Calculated properties

1. low-density a-InGaZnO4 (ρ = 4.75 g/cm³), O atom (bonded to 1 In, 1 Ga and 1 Zn at 1.84 to 2.00 Å), quenched, defect-free, sample ID 7: LAK on r2SCAN geometries (remark: such values missed their lab check; a learned potential made the glass) ¹⁷O quadrupolar coupling constant C_Q 4.70 MHz
2. amorphous In-Ga oxide (In:Ga = 1:2), O atom (bonded to 1 In and 2 Ga; 3.96 Å from the defect) at interstitial H (charge -1; as a hydroxyl; nearest metals Ga at 2.3 Å, Ga at 2.6 Å, Ga at 2.7 Å, In at 2.8 Å and Ga at 3.1 Å): r2SCAN (remark: such values missed their lab check; a learned potential made the glass; metals trap two of the electrons, and in HSE06 such forms are almost never as stable as charge +1; includes a lasting rearrangement of the glass) ¹⁷O quadrupolar coupling constant C_Q 5.17 MHz, asymmetry η_Q of the quadrupole coupling tensor 0.12
3. amorphous InGaO_x (In/Ga = 1/1), O atom (bonded to 2 In and 1 Ga; 2.37 Å from the defect) at interstitial H (charge -1; as H on metal; nearest metals Ga at 1.6 Å, In at 1.9 Å, Ga at 2.7 Å, In at 2.9 Å and Ga at 3.0 Å): HSE06 on r2SCAN geometries (remark: such values missed their lab check; a learned potential made the glass; usually not the lowest form at this charge) ¹⁷O quadrupolar coupling constant C_Q 3.50 MHz
4. amorphous In-Ga-Zn oxide (In:Ga:Zn = 4:1:1), O atom (bonded to 2 In and 1 Ga; 3.12 Å from the defect) at an O vacancy holding one H (charge +1; as H on metal; the missing O was bonded to 3 In and 1 Ga; nearest metals In at 2.2 Å, In at 2.2 Å, In at 2.3 Å, Ga at 2.4 Å and In at 3.1 Å): HSE06 on r2SCAN geometries (remark: such values missed their lab check; a learned potential made the glass) ¹⁷O quadrupolar coupling constant C_Q 5.19 MHz
5. amorphous Ga-Zn oxide (Ga:Zn = 1:1), O atom (bonded to 1 Ga and 2 Zn; 3.45 Å from the defect) at an O vacancy holding one H (charge +1; as H on metal; the missing O was bonded to 2 Ga and 2 Zn; nearest metals Ga at 1.8 Å, Zn at 2.0 Å, Ga at 2.5 Å, Zn at 2.7 Å and Zn at 2.9 Å): HSE06 on r2SCAN geometries (remark: such values missed their lab check; a learned potential made the glass) ¹⁷O quadrupolar coupling constant C_Q 4.94 MHz
6. Ga2O3 (amorphous), O atom (bonded to 3 Ga; 2.94 Å from the defect) at an O vacancy holding one H (charge -1; as H on metal; the missing O was bonded to 3 Ga; nearest metals Ga at 1.3 Å, Ga at 1.8 Å, Ga at 2.5 Å, Ga at 3.0 Å and Ga at 3.1 Å): r2SCAN (remark: such values missed their lab check; a learned potential made the glass; metals trap two of the electrons, and in HSE06 such forms are almost never as stable as charge +1) ¹⁷O quadrupolar coupling constant C_Q 5.08 MHz, asymmetry η_Q of the quadrupole coupling tensor 0.45
7. amorphous In-Ga-Zn oxide (In:Ga:Zn = 10:1:1), O atom (bonded to 3 In and 1 Zn; 3.43 Å from the defect) at interstitial H (charge +1; as a hydroxyl; nearest metals In at 2.5 Å, In at 2.7 Å, Ga at 2.7 Å, In at 2.8 Å and In at 2.9 Å): LAK on r2SCAN geometries (remark: such values missed their lab check; a learned potential made the glass; includes a lasting rearrangement of the glass) ¹⁷O quadrupolar coupling constant C_Q 1.36 MHz
8. In-Ga-Zn oxide (amorphous, 3:1:2 metal atomic ratio), O atom (bonded to 2 In and 1 Ga at 1.84 to 2.15 Å), quenched, defect-free, sample ID 7: r2SCAN (remark: such values missed their lab check; a learned potential made the glass) ¹⁷O quadrupolar coupling constant C_Q 3.57 MHz, asymmetry η_Q of the quadrupole coupling tensor 0.45
9. In-Ga-Zn oxide (amorphous, 3:1:1 metal atomic ratio), O atom (bonded to 1 In, 1 Ga and 2 Zn; 2.57 Å from the defect) at an O vacancy holding one H (charge -1; as H on metal; the missing O was bonded to 2 In and 1 Zn; nearest metals In at 1.6 Å, In at 2.1 Å, In at 2.2 Å, Zn at 2.6 Å and Zn at 3.1 Å): HSE06 on r2SCAN geometries (remark: such values missed their lab check; a learned potential made the glass; it may ionize in a larger cell; metals trap two of the electrons, and in HSE06 such forms are almost never as stable as charge +1) ¹⁷O quadrupolar coupling constant C_Q -3.52 MHz
10. amorphous InZnO_x (In/Zn = 1/3), O atom (bonded to 2 In and 2 Zn; 2.89 Å from the defect) at an O vacancy holding one H (charge -1; as H on metal; the missing O was bonded to 2 In and 2 Zn; nearest metals Zn at 1.8 Å, In at 2.0 Å, In at 2.3 Å, Zn at 2.4 Å and Zn at 3.3 Å): LAK on r2SCAN geometries (remark: such values missed their lab check; a learned potential made the glass; it may ionize in a larger cell; metals trap two of the electrons, and in HSE06 such forms are almost never as stable as charge +1) ¹⁷O quadrupolar coupling constant C_Q 2.21 MHz
11. In-Ga-Zn oxide (amorphous, 2:3:1 metal atomic ratio), O atom (bonded to 2 In and 1 Ga; 2.56 Å from the defect) at an O vacancy holding two H (charge +2; as one H on metal and a hydroxyl; the missing O was bonded to 1 In and 2 Ga; nearest metals Ga at 2.0 Å, In at 2.0 Å, Ga at 2.5 Å, Zn at 3.5 Å and Ga at 3.5 Å): HSE06 on r2SCAN geometries (remark: such values missed their lab check; a learned potential made the glass) ¹⁷O quadrupolar coupling constant C_Q 4.85 MHz
12. amorphous InZnO_x (In/Zn = 5/1), O atom (bonded to 3 In and 1 Zn; 3.91 Å from the defect) at interstitial H (charge -1; as H on metal; nearest metals In at 1.9 Å, In at 2.0 Å, In at 2.2 Å, In at 3.2 Å and Zn at 3.3 Å): r2SCAN (remark: such values missed their lab check; a learned potential made the glass; usually not the lowest form at this charge) ¹⁷O quadrupolar coupling constant C_Q 5.36 MHz, asymmetry η_Q of the quadrupole coupling tensor 0.15